DFT results

WC gives CrSe in P63/mmc (remark: not the ground state) a net magnetic moment μ of 1.63 Bohr magnetons per atom.
r2SCAN gives Sr2Cr2Ti4O13 in C2/m a net magnetic moment μ of 0.00 Bohr magnetons per atom.